First-principles data

## clean Ru(0001), MoOF4 adsorbed, 1.01 nm² cell
r2SCAN+rVV10 results
remark: the adsorbed molecule has a nearly broken bond
molecular adsorption energy, E(surface + molecule) − E(surface) − E(molecule): -2.47 eV

## amorphous SiO₂ with a methylated surface, used as a model of SiOCH, having 2.8 Si-CH₃ and 1.4 OH per square nanometer, butanethiol adsorbed, 1.45 nm² cell
rev-vdW-DF2//r2SCAN+rVV10 results
remark: not checked against measurements; one patch of a glass that a learned potential made; the slab may have a lower form
molecular adsorption energy, E(surface + molecule) − E(surface) − E(molecule): -0.75 eV

## amorphous HfO₂ with 6.7×10¹⁴ OH/cm², HfI4 adsorbed on a full inhibitor layer of butylphosphonic acid (bound by BuPO3H2 + OH* → PC4H10O3* + H2O; 3.3 per nm²), 1.19 nm² cell
HSE06-D3(BJ)//r2SCAN+rVV10 results
remark: not checked against measurements; one patch of a glass that a learned potential made
molecular adsorption energy, E(surface + molecule) − E(surface) − E(molecule): -0.85 eV

## clean Mo(110), pyrrole adsorbed, 1.12 nm² cell
rev-vdW-DF2//r2SCAN+rVV10 results
remark: this method missed its lab check on desorption
molecular adsorption energy, E(surface + molecule) − E(surface) − E(molecule): -2.25 eV

## bare Cu(111), MoO2Cl2 adsorbed on a full inhibitor layer of butanethiol (bound by BuSH → C4H9S* + ½ H2; 6.1 per nm²), 1.48 nm² cell
r2SCAN+rVV10 results
remark: not checked against measurements
molecular adsorption energy, E(surface + molecule) − E(surface) − E(molecule): -0.55 eV

## clean (100)-oriented TiN surface, GaCl3 adsorbed, 1.16 nm² cell
RPBE//r2SCAN+rVV10 results
remark: not checked against measurements; the adsorbed molecule has a nearly broken bond
molecular adsorption energy, E(surface + molecule) − E(surface) − E(molecule): -2.06 eV

## m-ZrO₂(1̄11) hydroxylated with 4.5 bridging OH nm⁻², bis(ethylcyclopentadienyl)ruthenium adsorbed on a full inhibitor layer of bis(dimethylamino)dimethylsilane (bound by SiMe2(NMe2)2 + H* → SiC4H12N* + C2H7N; 2.3 per nm²), 1.33 nm² cell
rev-vdW-DF2//r2SCAN+rVV10 results
remark: not checked against measurements; the reference layer relaxed to a lower form
molecular adsorption energy, E(surface + molecule) − E(surface) − E(molecule): -0.53 eV

## clean W(110), HfI4 adsorbed on a full inhibitor layer of butanal (bound by butanal → C4H7O* + ½ H2; 4.0 per nm²), less one molecule per cell,, 1.48 nm² cell
r2SCAN+rVV10 results
remark: not checked against measurements
molecular adsorption energy, E(surface + molecule) − E(surface) − E(molecule): -1.94 eV

## NH₂/NH-terminated amorphous Si₃N₄ (4.3 NH₂/nm², 4.3 NH/nm²), tetrakis(dimethylamido)hafnium adsorbed on a full inhibitor layer of trichloro(propyl)silane (bound by Si(nPr)Cl3 + H* → SiC3H7Cl2* + HCl; 2.6 per nm²), less one molecule per cell,, 1.16 nm² cell
r2SCAN+rVV10 results
remark: not checked against measurements; a better pose may have been missed; one patch of a glass that a learned potential made; the slab has a lower form
molecular adsorption energy, E(surface + molecule) − E(surface) − E(molecule): -0.63 eV

## amorphous TiO₂ with 4.1×10¹⁴ OH/cm², HfCl4 adsorbed on a full inhibitor layer of (dimethylamino)trimethylsilane (bound by SiMe3(NMe2) + H* → SiC3H9* + C2H7N; 3.4 per nm²), 1.46 nm² cell
HSE06-D3(BJ)//r2SCAN+rVV10 results
remark: not checked against measurements; it binds more strongly between the inhibitors; one patch of a glass that a learned potential made
molecular adsorption energy, E(surface + molecule) − E(surface) − E(molecule): -0.57 eV

## 2×1-reconstructed Si(100) with both atoms of each dimer terminated by one H apiece, Si3H8 adsorbed, 1.18 nm² cell
r2SCAN+rVV10 results
remark: not checked against measurements
molecular adsorption energy, E(surface + molecule) − E(surface) − E(molecule): -0.43 eV

## bare Pt(111), H2 adsorbed, 1.07 nm² cell
optB88-vdW//r2SCAN+rVV10 results
remark: not checked against measurements; its electronic state is in doubt
molecular adsorption energy, E(surface + molecule) − E(surface) − E(molecule): -0.07 eV

## amorphous MoO₃ with 4.1 OH/nm² (model of the native oxide on Mo), tricarbonyl(trimethylenemethane)ruthenium adsorbed on a full inhibitor layer of (dimethylamino)trimethylsilane (bound by SiMe3(NMe2) + H* → SiC3H9* + C2H7N; 2.7 per nm²), 1.46 nm² cell
HSE06-D3(BJ)//r2SCAN+rVV10 results
remark: not checked against measurements; one patch of a glass that a learned potential made
molecular adsorption energy, E(surface + molecule) − E(surface) − E(molecule): -0.52 eV

## amorphous Al₂O₃ with 7.2 OH per nm², carrying the product of O-H* + WF₆ → O-WF₅* + HF, H2 adsorbed, 1.11 nm² cell
rev-vdW-DF2//r2SCAN+rVV10 results
remark: not checked against measurements; one patch of a glass that a learned potential made; the precursor's own reaction is doubtful; the slab has a lower form
molecular adsorption energy, E(surface + molecule) − E(surface) − E(molecule): -0.12 eV

## a-Si₂N₂O with mixed termination (1.7 NH₂ + 3.4 OH + 3.4 NH per nm²), SiH4 adsorbed, 1.18 nm² cell
r2SCAN+rVV10 results
remark: not checked against measurements; one patch of a glass that a learned potential made; the slab has a lower form
molecular adsorption energy, E(surface + molecule) − E(surface) − E(molecule): -0.30 eV

## Cu2O(100) with 5.6 bridging OH per nm² (a model of copper's native oxide), MoCl5 adsorbed on a full inhibitor layer of (dimethylamino)trimethylsilane (bound by SiMe3(NMe2) + H* → SiC3H9* + C2H7N; 2.8 per nm²), less one molecule per cell,, 1.43 nm² cell
optB88-vdW//r2SCAN+rVV10 results
remark: not checked against measurements
molecular adsorption energy, E(surface + molecule) − E(surface) − E(molecule): -1.82 eV